MoCp adsorbed on Mo(110) precovered with 10.7 O per nm², slab cell with a surface area of 1.12 nm² by optB88-vdW//rev-vdW-DF2 (remark: the same calculation in rev-vdW-DF2 missed its lab check on clean surfaces; the layer has a lower arrangement that the search missed; it binds differently on the clean surface) -> adsorption energy difference from the bare surface (positive if weaker) 0.02 eV